First-principles data

Calculations on cubic lanthanum palladium oxide (LaPd7O12) in Im-3, #204 with r²SCAN yield a per-atom electron population of the occupied La(5d) states of 1.1, a La 5d-band center vs. EF (occupied states) of -4.33 eV, a per-atom electron population of the occupied La(4f) states of 0.2, a La 4f-band center vs. EF (occupied states) of -3.05 eV, a per-atom electron population of the occupied Pd(4d) states of 8.2 and a Pd 4d-band center vs. EF (occupied states) of -3.37 eV.
With r2SCAN+rVV10, we obtain for trigonal rubidium calcium scandium chloride (RbCaScCl6) in P-31c, #163 a shortest Sc–Cl distance of 2.50 Å, a shortest Ca–Cl distance of 2.72 Å and a shortest Rb–Cl distance of 3.23 Å.
Calculations on tetragonal La-Au-Ga compound LaAu2Ga2 in I4/mmm, #139 with r²SCAN yield a total DOS at the Fermi energy calculated with SOC of 0.41 per eV per atom.
Calculations on trigonal thallium magnesium nickel fluoride (Tl3MgNi2F9) in P-3m1, #164 with HSE06 yield a calculated smallest direct band-gap energy Eg,dir of 4.85 eV and a calculated band gap with SOC of 4.61 eV.
With r²SCAN, we obtain for tetragonal Sc5CS4 in I4/m, #87 an enthalpy of formation of -1.90 eV atom⁻¹.
With r²SCAN, we obtain for YAg(SeO4)2 in R-3 an average electron effective mass of 0.51 m₀.
With r2SCAN+rVV10 shifted to the HSE06 gap, we obtain for monoclinic C6H13Cl2NO5 in P21, #4 a long-wavelength refractive index of 1.61, a clamped-ion dielectric permittivity ε(∞) of 2.59, an index of refraction n for 589 nm light of 1.62, a Δn (long-wavelength limit) of 0.052, a double refraction for 589 nm light of 0.056 and a constringence of 62.
With r²SCAN, we obtain for V12Zn3Al in Pmmm an electric field gradient (EFG) Vzz at aluminum nuclei of 0.52 ×10²¹ V/m², an asymmetry parameter η of the Al EFG tensor of 0.55, an Al NQCC (absolute value) of 1.85 MHz and an Al NQR frequency ν_NQR (highest line) of 0.526 MHz.
Calculations on monoclinic Au-Zn-Al compound Au6Zn5Al in C2/m, #12 with r²SCAN yield a stiffness matrix element C44 of 52.1 GPa, a stiffness matrix element C55 of 20.0 GPa, a stiffness matrix element C66 of 50.8 GPa, a stiffness matrix element C15 of 20.3 GPa, a stiffness matrix element C25 of -2.4 GPa and a stiffness matrix element C35 of -14.3 GPa.
With r²SCAN, we obtain for triclinic yttrium zirconium oxide (Y4Zr3O12) in P-1, #2 a stiffness matrix element C24 of 8.6 GPa, a stiffness matrix element C25 of -9.1 GPa, a stiffness matrix element C26 of -0.7 GPa, a stiffness matrix element C34 of 2.7 GPa, a stiffness matrix element C35 of 19.9 GPa and a stiffness matrix element C36 of -14.0 GPa.
Calculations on EuAtBr in Pnma with r2SCAN+rVV10 yield a per-atom electron population of the occupied Eu(5d) states of 1.2, a per-atom electron population of the occupied Eu(4f) states of 7.0, an occupied Eu 4f band centre relative to the VBM of -0.08 eV, a per-atom electron population of the occupied At(6p) states of 5.2, an occupied At 6p band centre relative to the VBM of -3.37 eV and a per-atom electron population of the occupied Br(4p) states of 5.4.
With r²SCAN, we obtain for trigonal Li-In compound Li7In2 in P-3m1, #164 an average partial charge on lithium by Bader partitioning of 0.84 e and an average partial charge on indium by Bader partitioning of -2.94 e.
Calculations on tetragonal tantalum rhodium antimonide (Ta4Rh5Sb5) in I-4, #82 with r²SCAN yield an average partial charge on tantalum by Bader partitioning of 1.45 e, an average partial charge on rhodium by Bader partitioning of -1.15 e and an average partial charge on antimony by Bader partitioning of 0.00 e.
Calculations on ScRu2Sn in Fm-3m with r²SCAN yield a density of states at the Fermi energy of 0.90 per eV per atom.
With r²SCAN, we obtain for orthorhombic mercury palladium iridium oxide (HgPdIr2O6) in Cmmm, #65 an Im ε_inter at ħω = 3 eV of 8.4 and an Im ε_inter at ħω = 5 eV of 5.8.
Calculations on ScNi2Ge2Si in I4/mmm with r²SCAN yield a reflectivity at 450 nm of 49 %, a reflectivity at 550 nm of 52 %, a reflectivity at 633 nm of 50 % and a reflectivity at 650 nm of 50 %.